Calculated properties

PBE predicts that alumina (Al2O3) in R3m, #160 (ε = +1.5% along [11-20], all other strain components zero) has an average nearest-neighbor distance of 1.887 Å, a minimum first-shell distance around O of 1.764 Å and a longest center-to-vertex distance in the O coordination polyhedron of 2.026 Å. PBEsol predicts that AlSb in F-43m (-2.4% uniaxial strain along [110], other dimensions held) has an average nearest-neighbor distance of 2.638 Å, a minimum first-shell distance around Al of 2.638 Å and a longest center-to-vertex distance in the Al coordination polyhedron of 2.652 Å. LDA predicts that Sc2CdS4 thiospinel (using the Lu2CdS4 cell parameters) has an average nearest-neighbor distance of 2.572 Å and an average of the 6 shortest interatomic distances from the Sc site of 2.602 Å. PBE predicts that NbMoN2 in R-3m (on the lattice of ZrMoN2) has an average nearest-neighbor distance of 2.230 Å and an average of the 6 shortest interatomic distances from the Nb site of 2.229 Å. r2SCAN+D3(BJ) gives β-bismuth monoiodide in C2/m, #12 (under biaxial strain of +3.6% in the (100) plane, other dimensions fixed) an average nearest-neighbor distance of 3.105 Å, a minimum first-shell distance around Bi of 3.061 Å and a longest center-to-vertex distance in the Bi coordination polyhedron of 3.145 Å. PBE predicts that yttrium monotelluride (YTe) in Fm-3m, #225 (using the LaTe cell parameters) has an average nearest-neighbor distance of 3.244 Å and an average of the 6 shortest interatomic distances from the Y site of 3.244 Å. PBE gives a 2D form of ordered Mg0.5Cd0.5Cl2 an average nearest-neighbor distance of 2.559 Å, a thickness t measured between outermost atomic centres of 2.856 Å, an a-axis lattice constant of 3.769 Å, a b-axis length of 6.572 Å and an average of the 6 shortest interatomic distances from the Cd site of 2.654 Å. rev-vdW-DF2 predicts that SnGeS2 in Pmn21 (+5.4% shear strain between [001] and [100]) has an average nearest-neighbor distance of 2.550 Å, a minimum first-shell distance around Sn of 2.650 Å and a longest center-to-vertex distance in the Sn coordination polyhedron of 2.676 Å.